Calculated properties

compound & symmetry & system & theory & remark & result \\
\hline
reaction GeH4(g) + SiH2Cl2(g) → GeH3SiHCl2(g) + H2(g) & - & - & PBE0-D3(BJ)//ωB97X-D3(BJ) & not checked against measurements & molar reaction enthalpy Δ_rH at T = 298 K -6.2 kJ mol⁻¹ \\
Ga-Zn-O in the amorphous phase (Ga:Zn at. ratio 5:1) & - & O atom (bonded to 3 Ga and 1 Zn; to 2 Ga and 1 Zn without the defect; 2.88 Å from the defect) at an O vacancy (charge +2; the missing O was bonded to 2 Ga and 1 Zn; nearest metals Zn at 2.2 Å, Ga at 2.4 Å, Ga at 2.9 Å, Zn at 3.3 Å and Ga at 3.3 Å) & r²SCAN & not checked against measurements; a learned potential made the glass; includes a lasting rearrangement of the glass; without the cell's charged background, about 0.2 eV higher per unit of positive charge; with the core hole its sign may differ & initial-state ΔBE(O 1s) vs. the O mean in the defect-free film 0.34 eV; initial-state contribution to the O 1s binding energy shift, referenced to the same atom with no defect present 0.48 eV \\
O-adsorbed Ag(100) (θ = 12.0 O/nm², initially adsorbate-free surface) & - & 1.33 nm² cell & r2SCAN+rVV10 & a rebuilt layer, which a real surface needn't reach & mean net Bader charge before modification, lifted surface Ag atoms bonded to 2 added O atoms -0.02 e; average Bader atomic charge after the modification, for lifted surface Ag bonded to 2 of the added O 0.52 e; average length of the intact Ag–Ag back bonds before surface modification, for a lifted surface Ag that binds 2 added O 2.874 Å; mean Ag–Ag back-bond length after modification (intact bonds, lifted surface Ag bound to 2 added O) 2.899 Å \\
the reaction CH3CH2OH* → CH2CH2OH* + H* on Rh(111) precovered with 2.5 Me-amd per nm² & - & 1.57 nm² cell, Me-amd: N,N'-dimethylacetamidinate & harmonic transition-state theory on rev-vdW-DF2 & this method missed its lab check on clean surfaces' barriers & log10 of the rate constant of the forward reaction in s⁻¹ at 200 °C 4.5; log10 of the rate constant of the forward reaction in s⁻¹ at 300 °C 5.8; log10 of the rate constant of the forward reaction in s⁻¹ at 400 °C 6.8; log10 of the backward rate constant in site⁻¹ s⁻¹ at 300 °C and unit coverages 8.1 \\
Ga-Zn-O in the amorphous phase (Ga:Zn at. ratio 1:1) & - & Ga atom (bonded to 4 O; 3.79 Å from the defect) at interstitial H (charge +1; as a hydroxyl; nearest metals Zn at 2.5 Å, Ga at 2.5 Å, Ga at 2.5 Å, Ga at 2.6 Å and Zn at 2.8 Å) & LAK on r2SCAN geometries & such values missed their lab check; a learned potential made the glass; includes a lasting rearrangement of the glass; the sign means little, as η is near 1 & quadrupole interaction constant C_Q of the ⁷¹Ga nucleus 9.9 MHz \\
bare molybdenum (110) substrate & - & band of the symmetric C-H stretch of CH3 bonded to In (one mode per cell) at the reacting site after the step InMe3 → InMe2* + Me*, 1.1 nm² cell & PBEsol & not checked against measurements; the product may have lower forms & surface-normal component of the infrared intensity per cell 5.4 km/mol \\
(OH + H)/AlN(10-10) at full coverage (one OH atop each surface Al, one H atop each surface N) & - & band of the O-H stretch of weakly hydrogen-bonded OH bonded to Al (4 modes per cell) at the reacting site before the step O-H* + HfCl4 → O-HfCl3* + HCl, 0.9 nm² cell & PBEsol & - & mean bond distance of the stretching bonds 0.977 Å \\
oxidation of the Si–C bond in Si(OSiH3)2(OH)-CH3 (a cluster model of a low-k organosilicate dielectric) by aqueous H2SO5 & - & 3 further explicit waters, etchant at 1 mol/L, its parts already together, multistep oxidation & ωB97M-V/SMD//B3LYP-D4 & this method missed its lab check; the change with temperature is unreliable; B3LYP-D4 and ωB97M-V disagree, so the saddle may be misplaced; probably too high, as this functional overestimates saddles with a long O-O bond & activation free energy at 80 °C (largest rise from the reactants or any earlier minimum) 185.6 kJ mol⁻¹; log₁₀(k_TST/s⁻¹) per bond (80 °C, [preassociated etchant] = 1 M) -14.6; activation free energy at 130 °C (largest rise from the reactants or any earlier minimum) 196.6 kJ mol⁻¹; log₁₀(k_TST/s⁻¹) per bond (130 °C, [preassociated etchant] = 1 M) -12.5 \\
low-cristobalite SiO2(101) with 4.9 single silanol groups per square nanometre & - & reaction O-Cu(dmap)* + HCOOH → O-Cu(O2CH)* + Hdmap (co-reactant's ligand exchange; following O-H* + Cu(dmap)2 → O-Cu(dmap)* + Hdmap; the grafted Cu is bonded to one O and one OH of the surface; dmap = 1-dimethylamino-2-propoxo), 1.63 nm² cell & r2SCAN+rVV10 & the reference surface relaxed to a lower form & ZPE correction to the activation barrier, relative to the adsorbed state -0.02 eV; ΔE_ZPE of the TS with respect to the separated reactants -0.02 eV; ZPE correction to the adsorption energy of the unreacted adsorbed state 0.00 eV \\
ordered Hf0.5Zr0.5O2 & Pc & substitutional lanthanum on the zirconium site neighboring substitutional tungsten on the hafnium site, polar orthorhombic phase, Hf and Zr in alternate (001) planes, charge 0, spin 1/2, about C1 symmetry, nucleus: Zr with 7 O at 2.03 to 2.26 Å, 3.46 Å from the atom with the most spin & DD-PBE0 on HSE06 geometries & hardly checked against measurements for such a metal; the isotropic part is numerically unsure by about 3 MHz; the isotropic part lacks core polarization & ⁹¹Zr isotropic hyperfine coupling constant -8.35 MHz \\
4H-silicon carbide & - & substitutional germanium on the silicon site neighboring hydrogen in an interstitial position, on the quasi-cubic site of Si, net spin 0 μB at charge +1 and 1 μB at charge 0, in a metastable form at charge +1 & r²SCAN & one charge is never the lowest (negative U) & ΔQ (+1/0) 1.75 amu^½ Å; maximum atomic displacement between charge states +1 and 0 1.26 Å \\
amorphous In-Ga-Zn oxide (In:Ga:Zn = 1:3:6) & - & 12 O atoms (those within 4 Å of the defect) at an O vacancy (charge +2; the missing O was bonded to 1 Ga and 3 Zn; nearest metals Zn at 2.0 Å, Zn at 2.0 Å, Ga at 2.2 Å, Zn at 2.8 Å and Ga at 3.0 Å) & r²SCAN & not checked against measurements; a learned potential made the glass; includes a lasting rearrangement of the glass; without the cell's charged background, about 0.2 eV higher per unit of positive charge & average defect-induced change in the initial-state O 1s binding energy of the same atoms 0.05 eV \\
amorphous phase of Ti45Si30O25 & - & melt-quenched & r2SCAN on PBEsol geometries & a learned potential made the glass & density of states at the Fermi level 0.53 states/(eV atom) \\
PbZrO3 & Pbam & vanadium (V, which isn't a vacancy) on Pb's site, on the 4h site with 8 O neighbours at a mean 2.73 Å & G0W0@r2SCAN + r2SCAN relaxation energies & less sure for a partly filled d or f shell; the host's gap is unsure; not converged with the cell's size; not checked against measurements & charge-state transition level (3+/2+) referenced to the VBM 1.67 eV \\
aqueous cleavage of the Si-O bond of Si(OH)2-O in the ring Si(OH)2O(SiH2O)2 (a cluster model of strained SiO2) by two HF & - & 3 further explicit waters, etchant at 1 mol/L, its parts already together, associative path & LC-ωPBE-D3(BJ)/SMD//B3LYP-D4 & this method missed its lab check & ΔG of the reactant complex vs. separated reactants (25 °C) 28.4 kJ mol⁻¹; relative Gibbs energy of TS1 (Si-F formation, 25 °C, separated reactants taken as zero) 55.0 kJ mol⁻¹; ΔG of the adduct intermediate with respect to the separate reactants at 25 °C 45.1 kJ mol⁻¹; ΔG(TS2, Si–O cleavage + 3 H transfers) vs. separated reactants at 25 °C 51.1 kJ mol⁻¹; G(product complex) − G(separated reactants) at 25 °C 5.7 kJ mol⁻¹ \\
glassy ZrF4 & - & reaction Zr* + F* + SiBr4(g) → ZrBr* + SiFBr3(g) at a top Zr atom (originally bonded to 6 F), 1.39 nm² cell & ωB97M-V//r2SCAN+rVV10 & not checked against measurements; one site of one small amorphous model & ligand uptake energy (negative = exothermic) -0.25 eV \\
amorphous Ga-Zn oxide (Ga:Zn = 1:5) & - & Zn atom (bonded to 4 O; 2.77 Å from the defect) at an O vacancy (charge 0; the missing O was bonded to 1 Ga and 2 Zn; nearest metals Zn at 1.6 Å, Zn at 1.6 Å, Ga at 2.4 Å, Zn at 2.7 Å and Zn at 2.8 Å) & LAK on r2SCAN geometries & such values missed their lab check; a learned potential made the glass & ⁶⁷Zn NMR quadrupolar coupling parameter C_Q 19.9 MHz \\
monoclinic hafnium oxide & P2_1/c & substitutional tin on the hafnium site neighboring nitrogen in an interstitial position, charge +2, spin 1/2, about C1 symmetry, nucleus: O with 1 N at 1.37 Å and 3 Hf at 2.24 to 2.41 Å, 1.37 Å from the atom with the most spin & HSE06 & - & isotropic ¹⁷O hyperfine constant A_iso -13.6 MHz; axial component of the ¹⁷O hyperfine tensor, (A∥ − A_iso)/2 -20.7 MHz; quadrupolar coupling constant χ of oxygen-17 -12.0 MHz; EFG asymmetry (V_xx − V_yy)/V_zz 0.37; spin density integrated over the atom's Voronoi cell 0.105 electrons; local s-channel spin population (PAW-sphere projection) 0.002 electrons \\
reaction Al(Me-amd)(C2H5)2* → Al(Me-amd)(C2H5)* + C2H5* on Al-terminated NiAl(100) & - & Me-amd: N,N'-dimethylacetamidinate & harmonic transition-state theory on rev-vdW-DF2 & this method missed its lab check on barriers & log10 of the backward rate constant in site⁻¹ s⁻¹ at 300 °C and unit coverages 1.8; base-10 logarithm of the reactive sticking coefficient at 300 °C 0.0 \\
single silver adatom at an A-type step, with its square microfacet, on Ru(0001) & - & - & PBEsol & - & nearest-neighbour distance to Ru at the foot of the step 2.73 Å; Bader atomic charge at the step foot -0.04 e; Hirshfeld local magnetic moment magnitude at the bottom of the step 0.00 Bohr magnetons \\
single Ir impurity in hydrogenated a-SiC with 42% H & - & charge -1, Fermi level at mid-gap, mean over cells' lowest sites & HSE06 on r2SCAN geometries & not checked against measurements; the glass is a bond-switching model & formation energy with μ_Ir set to the energy of an isolated Ir atom -5.79 eV \\
TaP (tantalum phosphide) & I4_1md & cleavage fracture on (001) planes, NbAs-type structure, cut between atomic planes 1.90 Å apart, with Ta outermost on one side and P on the other & r²SCAN & not checked against measurements; r2SCAN probably overstates the clean faces' magnetism; the clean faces are a reconstruction, which may need heat to form & relaxed work of separation W_sep in the 1×1 surface cell (both surfaces combined) 3.57 J/m² \\
chlorinated α-Al2O3(0001), with 5.1 terminal Cl and 5.1 bridging OH per nm² & - & reaction O-H* + TiCl4 → O-TiCl3* + HCl (first ligand exchange), 1.37 nm² cell & r2SCAN+rVV10 & - & d(Ti–O) of the new bond in the product 2.01 Å \\
amorphous indium gallium zinc oxide with an atomic ratio of In:Ga:Zn = 5:1:3 & - & O atom (bonded to 3 In and 1 Zn at 2.00 to 2.42 Å), defect-free, quenched sample 6 & r²SCAN & such values missed their lab check; a learned potential made the glass & ¹⁷O quadrupolar coupling constant C_Q 2.61 MHz; electric-field-gradient (EFG) asymmetry η 0.82 \\